{"compound": "KNaMgH4", "space_group": "I4mm", "method": "hybrid DFT (HSE06)", "total magnetic moment per atom [μ_B/atom]": 0.00}
{"compound": "triclinic LiCuBr4", "space_group": "P-1", "method": "r²SCAN+rVV10", "total magnetic moment per atom [μ_B/atom]": 0.00}
{"compound": "rhombohedral Gd2Cu10P7", "space_group": "R-3m", "method": "DFT (r2SCAN)", "remark": "the magnetic order is undecided", "total magnetic moment per atom [μ_B/atom]": 0.00}
{"compound": "trigonal Ag5Cd2O6", "space_group": "P-31m", "method": "DFT (r2SCAN)", "total magnetic moment per atom [μ_B/atom]": 0.21}
{"compound": "K2ReCl6", "space_group": "P4/mnc", "method": "r²SCAN+rVV10", "total magnetic moment per atom [μ_B/atom]": 0.00}
{"compound": "Mn4FeGe", "space_group": "I41/amd", "method": "DFT (r2SCAN)", "total magnetic moment per atom [μ_B/atom]": 0.00}
{"compound": "cubic MgRu2Si", "space_group": "Fm-3m", "method": "DFT (r2SCAN)", "total magnetic moment per atom [μ_B/atom]": 0.00}
{"compound": "U3Fe2Si7", "space_group": "Cmmm", "method": "DFT (PBE)", "total magnetic moment per atom [μ_B/atom]": 0.00}
{"compound": "orthorhombic lithium telluride (Li2Te)", "space_group": "Pnma", "method": "DFT (r2SCAN)", "total magnetic moment per atom [μ_B/atom]": 0.00}
{"compound": "rhombohedral AuAlS2", "space_group": "R-3m", "method": "r²SCAN+rVV10", "total magnetic moment per atom [μ_B/atom]": 0.00}
{"compound": "hexagonal BaCuSb", "space_group": "P6_3/mmc", "method": "r²SCANh", "total magnetic moment per atom [μ_B/atom]": 0.00}
{"compound": "tetragonal CsScF4", "space_group": "P4/mmm", "method": "DFT (PBE)", "total magnetic moment per atom [μ_B/atom]": 0.00}